Simulation summary

When Ge1 Sn1 Te2 (space group Pmc21) is calculated with PBE+rVV10L (remark: doubtful: it includes the strain energy of another functional's geometry), the E_f is -0.16 eV per atom.